Computed values

| formula | system | theory | remark | result |
|---|---|---|---|---|
| ZrCp(NMe2)3 adsorbed on Si(100)-(2×1), with one OH and one H on each dimer, and every OH on the same side of the row | molecular adsorption, coverage 0.85 nm⁻² | HSE06-D3//r2SCAN+rVV10 | not checked against measurements; at best metastable, as a reacted form is lower in r2SCAN+rVV10 | binding energy to the surface (negative if bound) -1.10 eV |
| Al(acac)(CH3)2 on the Rh(211) surface | acac: acetylacetonate | rev-vdW-DF2 | this method missed its lab check; some starts fell apart, so it may be short-lived | ΔE_ads (negative for stable adsorption) -2.24 eV; E_form using solid Al and CH4, H2O and H2 gases as references 2.43 eV |
| SiMe2Cl2 adsorbed on fluorinated monoclinic HfO2(-111), with 18.3 F per nm² | coverage 0.76 per nm², intact | r2SCAN+rVV10 | not checked against measurements; the surface is metastable, as it has a lower form | binding energy to the surface (negative if bound) -0.58 eV |
| NH3 on Ge(100)-(2×1) bearing an OH–H pair on every dimer in the same-side (non-alternating) arrangement along the row | molecular adsorption, coverage 0.78 nm⁻² | rev-vdW-DF2//r2SCAN+rVV10 | not checked against measurements | binding energy to the surface (negative if bound) -0.66 eV |
| benzaldehyde adsorbed on Si0.5Ge0.5(100)-(2×1), with one H on each dimer atom | molecular adsorption, coverage 0.82 nm⁻² | rev-vdW-DF2//r2SCAN+rVV10 | not checked against measurements; one random arrangement of the alloy; at best metastable, as a reacted form is lower in r2SCAN+rVV10 | binding energy to the surface (negative if bound) -0.40 eV |
| CH3CHCHC(CH3)O on Co/Si-terminated CoSi(100) | - | rev-vdW-DF2 | this method missed its lab check | ΔE_ads (negative for stable adsorption) -2.20 eV; ΔEf (vs. CH4(g), H2O(g), H2(g)) 3.20 eV |
| H2S adsorption on AlN(0001) covered by OH on 0.75 and H2O on 0.25 of the top Al atoms | molecular adsorption, coverage 1.00 nm⁻² | ωB97M-V//r2SCAN+rVV10 | not checked against measurements; the slab has an unscreened polarization field; the surface is metastable, as it has a lower form | binding energy to the surface (negative if bound) -0.26 eV |
| Mo(CO)6 adsorbed on Mo(110) | - | RPBE//rev-vdW-DF2 | the same calculation in rev-vdW-DF2 missed its lab check | ΔE_ads (negative for stable adsorption) -2.05 eV; E_form using solid Mo and CH4, H2O and H2 gases as references 9.71 eV |
| adsorbed H2 on NiAl(110) (mixed Al/Ni termination, Al(CH3) precoverage 7.5 nm⁻²) | in-plane cell area 0.94 nm² | optB88-vdW//rev-vdW-DF2 | the same calculation in rev-vdW-DF2 missed its lab check on clean surfaces | ΔE_ads (negative for stable adsorption) -0.08 eV; ΔE_ads relative to the clean surface (positive = weaker adsorption) -0.02 eV |
| thiophene adsorbed on a free monolayer of MoS2 | molecular adsorption, coverage 0.72 nm⁻² | RPBE-D3//r2SCAN+rVV10 | not checked against measurements | binding energy to the surface (negative if bound) -0.49 eV |
| AlMe2Cl adsorbed on Ru(0001), with a full layer of H in fcc hollows | molecular adsorption, coverage 0.99 nm⁻² | vdW-DF2 | not checked against measurements; counts from the monomer, though the vapour can be largely dimers | binding energy to the surface (negative if bound) -0.46 eV |
| MeOH adsorbed on bare bixbyite Y2O3(111) | molecular adsorption, coverage 0.52 nm⁻² | r2SCAN+rVV10 | at best metastable, as a reacted form is lower in r2SCAN+rVV10 | binding energy to the surface (negative if bound) -1.13 eV |
| HNMe2 adsorbed on hydroxylated anatase TiO2(001), with 4.7 terminal OH per nm² | molecular adsorption, coverage 0.78 nm⁻² | ωB97M-V//r2SCAN+rVV10 | not checked against measurements; the real surface's reconstruction is left out; at best metastable, as a reacted form is lower in r2SCAN+rVV10 | binding energy to the surface (negative if bound) -1.19 eV |
| trisilylamine adsorbed on bare rutile SnO2(110) | molecular adsorption, coverage 0.78 nm⁻² | HSE06-D3//r2SCAN+rVV10 | not checked against measurements; depends on the slab's thickness; at best metastable, as a reacted form is lower in r2SCAN+rVV10 | binding energy to the surface (negative if bound) -1.97 eV |
| WCl5 on α-cristobalite SiO2(101) with 2.4 trimethylsiloxy and 2.4 OH groups per nm² | molecular adsorption, coverage 0.61 nm⁻² | RPBE-D3//r2SCAN+rVV10 | not checked against measurements; distant slab atoms move, so it may depend on the cell's size; one of several forms of this termination | binding energy to the surface (negative if bound) -0.56 eV |
| CH2CO adsorbed on the Ni(111) surface | - | optB88-vdW//rev-vdW-DF2 | the same calculation in rev-vdW-DF2 missed its lab check | ΔE_ads (negative for stable adsorption) -1.32 eV; ΔEf (vs. CH4(g), H2O(g), H2(g)) 2.46 eV |